When an In atom (with a share of the trapped electrons; neighbours O at 2.14, 2.20, 2.23 and 2.23 Å; nearest metal Zn at 2.58 Å; 1.97 Å from the defect) at an O vacancy holding one H (charge -1; as H on metal; the missing O was bonded to 1 In, 1 Ga and 1 Zn; nearest metals Zn at 1.6 Å, In at 2.0 Å, Ga at 2.5 Å, Zn at 3.1 Å and Zn at 3.5 Å) in amorphous InGaZnO4 (cooled at 270 K/ps) is calculated with LAK ΔSCF on r2SCAN geometries (remark: not checked against measurements; a learned potential made the glass; it may ionize in a larger cell; metals trap two of the electrons, and in HSE06 such forms are almost never as stable as charge +1; includes a lasting rearrangement of the glass; without the cell's charged background, about 0.2 eV higher per unit of positive charge), the In 3d BE shift vs. mean In BE of the defect-free film is -0.78 eV.